Computed values

Ni2SnSb in P-6m2, no. 187
functional: r²SCAN
lattice constant a: 3.938 Å
lattice constant c: 5.061 Å
density: 8.742 g/cm³
mean distance to the nearest neighbour: 2.552 Å

LaZrN2 in R-3m, no. 166
functional: r²SCAN
volume: 14.6 Å³ per atom

GaAl3InBAs6 in Cm
functional: GGA-PBEsol
remark: doubtful: the gap is so narrow that the bands may be inverted
hole mass (harmonic mean over directions): 0.166 m_e

Cs2NaTlF6 in Fm-3m
functional: SevenNet-0 (machine-learned potential)
lowest optical phonon at the zone centre (negative if imaginary): 64.35 cm⁻¹

YZrSb in I4/mmm, no. 139
functional: GAM
volume: 25.4 Å³ per atom

VCr in Pm-3m, no. 221, using the VMo cell parameters
functional: r²SCAN
magnetic moment: 0.00 μB per atom

Ba2FeO2F2 in I4/mmm, no. 139, using the Sr2FeO2F2 cell parameters
functional: HSE03
lowest optical phonon at the zone centre (negative if imaginary): 103.0 cm⁻¹

Pb3CdSnS5 in R3m, no. 160, -0.5% uniaxial deformation along [0001]
functional: r²SCAN
energy relative to the unstrained cell: 0.117 meV/atom
uniaxial stress, positive in tension: -0.299 GPa

Au2AgZn in P4/mmm
functional: PET-MAD-S 1.6 (machine-learned potential)
volume: 16.7 Å³ per atom

NiIn in P63/mmc
functional: r2SCAN+rVV10
density of states within about 0.4 eV of the Fermi level: 0.536 states/eV per atom

ordered Ga0.5Al0.5Sb in R3m, no. 160
functional: r²SCAN
lowest optical phonon at the zone centre (negative if imaginary): 41.38 cm⁻¹

Cs2SCl6 in Fm-3m, no. 225
functional: GGA-PBEsol
static dielectric constant: 7.6

β-tungsten trioxide in Pbcn, no. 60
functional: HSE
remark: doubtful: the cell may not be fully relaxed
lattice constant a: 7.582 Å
lattice constant b: 7.726 Å
lattice constant c: 7.522 Å

GeSiC in P3m1, no. 156, under 9 GPa pressure
functional: PET-OMat-S (machine-learned potential)
volume: 13.2 Å³ per atom

Cu3Ge in Pm-3m
functional: GGA-PBEsol
density of states within about 0.2 eV of the Fermi level: 0.311 states/eV per atom
mean Fermi velocity: 9.808 10⁵ m/s
Drude plasma energy (mean over directions): 8.332 eV
resistivity times mean free path, ρλ (mean over directions): 7.327 10⁻¹⁶ Ω m²

Ta5V in Cmmm
functional: r²SCAN
lowest optical phonon at the zone centre (negative if imaginary): 79.23 cm⁻¹

CaSc2ZrO6 in R3, no. 146
functional: MACE-MPA-0+D3(BJ) (machine-learned potential)
formation energy: -3.61 eV per atom

ordered Cd0.25Zn0.75O in R-3m, no. 166
functional: GGA-PBEsol
lowest optical phonon at the zone centre (negative if imaginary): 78.76 cm⁻¹

Cs4Na2Li2TeSe3 in Fmm2, at 3 GPa
functional: r²SCAN
lowest optical phonon at the zone centre (negative if imaginary): 50.16 cm⁻¹

ZrTa2W3 in P4/mmm, no. 123
functional: HSE03
volume: 17.4 Å³ per atom

Zr2NbC2N in I4/mmm
functional: HSE
volume: 12.0 Å³ per atom

SrCdSi in I-4m2
functional: r²SCAN
phonon-limited resistivity at 300 K: 66.2 μΩ cm

silica (SiO2) in Pnma, no. 62
functional: MS-B86bl
formation energy: -2.47 eV per atom
measured: SiO2 (phase not stated): formation enthalpy = -911 kJ/mol (298 K, crystalline)

ZrNi2Ag3 in P6/mmm, no. 191
functional: r²SCAN
formation energy: 0.22 eV per atom

LaY2HfO in P4/mmm
functional: GGA-PBEsol
lowest optical phonon at the zone centre (negative if imaginary): 89.51 cm⁻¹
resistivity from phonons at 300 K (in the basal plane): 56.18 μΩ cm
resistivity from phonons at 300 K (along c): 41.12 μΩ cm
electron-phonon coupling constant λ: 0.538
electrons' mean free path at 300 K: 3.146 nm

ordered In0.5Al0.5P in I-42d, no. 122, +1.5% isotropic strain within the (001) plane
functional: DFT-LDA
energy relative to the unstrained cell: 3.414 meV/atom
mean in-plane stress, positive in tension: 1.615 GPa

ordered RbAuSe0.5Te0.5 in Amm2, no. 38
functional: r²SCAN
calculated band gap: 2.08 eV

Zr6Al3CN2 in C2/m
functional: HSE
remark: without LO-TO splitting
highest zone-center phonon: 616 cm⁻¹

MoCl6 in P-31m
functional: r2SCAN+D3(BJ)
lowest optical phonon at the zone centre (negative if imaginary): 66.48 cm⁻¹

VAu in Pmma, no. 51, using the VPt cell parameters
functional: HSE
remark: without LO-TO splitting
highest zone-center phonon: 294 cm⁻¹

TiRhCuAl in F-43m, no. 216
functional: HSE
lowest optical phonon at the zone centre (negative if imaginary): 104.7 cm⁻¹

SrCd3S4 in P4/mmm
functional: r2SCAN+D3(BJ)
volume: 21.8 Å³ per atom